Holes in Mg2Mo3O8 in P63mc was studied in HSE06 + spin-orbit coupling (remark: The holes are so heavy that they may hop rather than move in bands, which the calculation assumes), where its thermoelectric power at 900 K and a carrier density of 1e+18 cm⁻³ equals 882 uV/K, its thermoelectric power at 900 K and a carrier density of 1e+19 cm⁻³ equals 684 uV/K, its thermoelectric power at 900 K and a carrier density of 1e+20 cm⁻³ equals 486 uV/K and its thermoelectric power at 900 K and a carrier density of 1e+21 cm⁻³ equals 286 uV/K.

Conduction electrons in scheelite thorium germanate was studied in r²SCAN + spin-orbit coupling, where its thermoelectric power at 900 K and a carrier density of 1e+18 cm⁻³ equals -668 uV/K, its thermoelectric power at 900 K and a carrier density of 1e+19 cm⁻³ equals -472 uV/K, its thermoelectric power at 900 K and a carrier density of 1e+20 cm⁻³ equals -287 uV/K and its thermoelectric power at 900 K and a carrier density of 1e+21 cm⁻³ equals -151 uV/K.

Conduction electrons in grossite (calcium dialuminate) was studied in r²SCAN + spin-orbit coupling, where its thermoelectric power at 900 K and a carrier density of 1e+18 cm⁻³ equals -530 uV/K, its thermoelectric power at 900 K and a carrier density of 1e+19 cm⁻³ equals -334 uV/K and its thermoelectric power at 900 K and a carrier density of 1e+20 cm⁻³ equals -152 uV/K.

Holes in Li2ZnCl4 in Fd-3m was studied in r²SCAN + spin-orbit coupling, where its thermoelectric power at 900 K and a carrier density of 1e+18 cm⁻³ equals 841 uV/K, its thermoelectric power at 900 K and a carrier density of 1e+19 cm⁻³ equals 643 uV/K, its thermoelectric power at 900 K and a carrier density of 1e+20 cm⁻³ equals 445 uV/K and its thermoelectric power at 900 K and a carrier density of 1e+21 cm⁻³ equals 249 uV/K.